{"formula": "Ta2Si", "sg": "I4/mcm", "case": "Pd on the Si site, 1/8 substitution", "xc": "BEEF-vdW", "D(E) averaged from about 0.4 eV below to about 0.4 eV above E_F [states/eV per atom]": 0.605}
{"formula": "AlGa2", "sg": "P4/mmm", "case": "neutral Ga-on-Al antisite, calculated in a cell of 54 atoms", "xc": "r2SCAN", "D(E) averaged from about 0.4 eV below to about 0.4 eV above E_F [states/eV per atom]": 0.364}
{"formula": "L12 TiPt3", "sg": "Pm-3m", "case": "Au substituting for Ti, 1 in 8", "xc": "LDA", "remark": "doubtful", "D(E) averaged from about 0.4 eV below to about 0.4 eV above E_F [states/eV per atom]": 0.487}
{"formula": "Ti4AuN3", "sg": "P63/mmc", "case": "Cl substituting for N (site 1 of 2), 4.17% Cl", "xc": "PBEsol", "D(E) averaged from about 0.4 eV below to about 0.4 eV above E_F [states/eV per atom]": 0.471}
{"formula": "Rh3FeSc4", "sg": "I4/mmm", "xc": "r²SCAN+SOC", "D(E) averaged from about 0.4 eV below to about 0.4 eV above E_F [states/eV per atom]": 0.403}
{"formula": "CoPt4Ni3Si4", "sg": "Pm", "xc": "HSE06", "D(E) averaged from about 0.4 eV below to about 0.4 eV above E_F [states/eV per atom]": 0.181}
{"formula": "Al2PAs", "sg": "R-3m", "case": "Sb substituting for As, 5.56% Sb", "xc": "optB88-vdW", "D(E) averaged from about 0.4 eV below to about 0.4 eV above E_F [states/eV per atom]": 0.304}
{"formula": "ordered Zr0.75Ti0.25Sb0.5As0.5", "sg": "P3m1", "case": "Hf on the Zr site (site 2 of 3), 1/12 substitution", "xc": "HSE06", "D(E) averaged from about 0.4 eV below to about 0.4 eV above E_F [states/eV per atom]": 0.267}